compound & symmetry & case & method & remark & surface energy σ [J m⁻²] \\
\hline
BaCdO2 & Pnma & (102) surface & r2SCAN+rVV10 & - & 1.01 \\
(100)-oriented BBeCsN$_{2}$ surface & Pmc2$_{1}$, No. 26 & - & r2SCAN+rVV10 & - & 0.32 \\
(0001)-oriented TbAlCH surface & R$\bar{3}$m, No. 166 & - & r2SCAN meta-GGA & - & 1.16 \\
(110)-oriented chromium disilicide surface & I4/mmm, No. 139 & spin-unpolarized & DFT (PBE) & - & 2.02 \\
CeThN3H & P3m1 & (01-11) surface & r2SCAN+rVV10 & may be polar & 0.99 \\
(100)-oriented CaLiPtSn surface & F$\bar{4}$3m, No. 216 & - & r2SCAN meta-GGA & perhaps lowered by a distortion & 0.72 \\
La3CuHfS7 & P63 & (11-20) surface & r2SCAN meta-GGA & - & 0.55 \\
(0001)-oriented Au$_{3}$BaGe$_{3}$La$_{2}$ surface & P$\bar{6}$m2, No. 187 & alternative termination & DFT (PBE) & - & 0.87 \\
(10$\bar{1}$2)-oriented Ga$_{3}$Ta$_{5}$ surface & P6$_{3}$/mcm, No. 193 & - & r2SCAN meta-GGA & - & 1.98 \\
CsPt3 & P63/mmc & (0001) surface & DFT (PBE) & - & 0.23 \\
(100)-oriented AuBaBi surface & F$\bar{4}$3m, No. 216 & - & r2SCAN meta-GGA & - & 0.36 \\
(001)-oriented BaCuSb surface & P4/nmm, No. 129 & - & r2SCAN meta-GGA & - & 0.25 \\
(010)-oriented GePtRh surface & Pnma, No. 62 & - & r2SCAN meta-GGA & - & 1.71 \\
(01$\bar{1}$2)-oriented Al$_{4}$Ca$_{3}$Co$_{2}$Si$_{7}$ surface & P$\bar{3}$m1, No. 164 & spin-unpolarized & r2SCAN meta-GGA & - & 1.08 \\
(010)-oriented thallium(III) chloride surface & Cmcm, No. 63 & - & r2SCAN+rVV10 & - & 0.12 \\
(110)-oriented Au$_{2}$CaLu surface & Fm$\bar{3}$m, No. 225 & - & r2SCAN meta-GGA & - & 0.88 \\
Cs2SnO2 & P21/c & (100) surface & r2SCAN+rVV10 & - & 0.34 \\
(001)-oriented uranyl molybdate surface & P2$_{1}$/m, No. 11 & - & r2SCAN+rVV10 & - & 0.22 \\
La3Ac2Ni6Si6 & I4/mmm & (001) surface, no spin & r2SCAN+rVV10 & - & 0.52 \\
(0001)-oriented LiSb$_{2}$Te$_{3}$Th$_{4}$ surface & P6$_{3}$/mmc, No. 194 & - & r2SCAN+rVV10 & - & 0.33 \\
(110)-oriented Pb$_{2}$Rh surface & I4/mcm, No. 140 & - & r2SCAN+rVV10 & - & 0.75 \\
CaRu3C & Pm-3m & (110) surface & r2SCAN meta-GGA & - & 1.84 \\
(112)-oriented Ge$_{2}$InPtTh surface & I4mm, No. 107 & - & r2SCAN+rVV10 & - & 0.79 \\
TaO2F & P4/mmm & (101) surface & r2SCAN+rVV10 & - & 0.65 \\